We ran r²SCAN+rVV10 on barium lanthanum antimonide (BaLaSb) [I4/mmm, #139] and found that its D_calc is 5.81 g/cc, its decomposition energy ΔEd (compound minus competing phases) is 24 meV atom⁻¹, its crystal binding energy relative to isolated atoms is 4.17 eV/atom and its density of states at the Fermi level is 0.93 per eV per atom. We ran r²SCAN+rVV10 with independent particles and HSE06's gap, where absorption reaches 1 per μm on IrGa3SeS2 [Cm, #8] (gap: HSE06, wavelength: 589, thickness: 500) (remark: by direct transitions alone, 0.35 eV above the indirect gap) and found that its photon energy at which the absorption coefficient reaches 1 μm⁻¹ is 2.73 eV. When rubidium gold phosphide (RbAuP) [C2/m, #12] is calculated with r²SCAN, of the electrons alone, at long wavelengths, the double refraction is 0.857 and the refractive index n is 2.821. We ran DFT (r2SCAN) on ordered Ba0.5Sr0.5Be2N2 [P4/m, #83] and found that its magnetic moment is 0.00 Bohr magnetons per atom. When ScPSO7 [P1, #1] is calculated with DFT (r2SCAN), the D_calc is 2.90 g/cc, the decomposition energy ΔEd (compound minus competing phases) is 43 meV atom⁻¹ and the crystal binding energy relative to isolated atoms is 5.42 eV/atom. When Nb2CN [P-6m2, #187] is calculated with DFT (PBEsol), the D_calc is 8.03 g/cc and the density of states at the Fermi level is 0.50 per eV per atom. When InAlTeO6 [P312] is calculated with hybrid DFT (HSE06), the theoretical direct band gap is 3.99 eV. We ran DFT (r2SCAN) on tungsten rhenium antimonide (WReSb) [F-43m, #216] and found that its D_calc is 14.00 g/cc, its decomposition energy ΔEd (compound minus competing phases) is 319 meV atom⁻¹, its crystal binding energy relative to isolated atoms is 5.71 eV/atom and its density of states at the Fermi level is 0.13 per eV per atom.